Simulation summary

Pm-3m ScRh3(110) on Cmce Ga(001)
functional: r2SCAN+rVV10
separation work: 4.42 J m⁻²
shortest nearest-neighbor distance across the interface: 2.41 Å
ΔΦ (ScRh3 relative to Ga): 0.240 eV

Sb2Te (0001) [P-3m1]/CuAl2 (101) [I4/mcm], coincidence cell 3
functional: r2SCAN+rVV10
separation work: 0.908 J m⁻²
shortest nearest-neighbor distance across the interface: 2.52 Å
ΔΦ (Sb2Te relative to CuAl2): -0.217 eV

Au (110) [Fm-3m]/RbYS2 (10-14) [R-3m]
functional: r2SCAN+rVV10
remark: this method failed a lab check: work of separation
separation work: 1.15 J m⁻²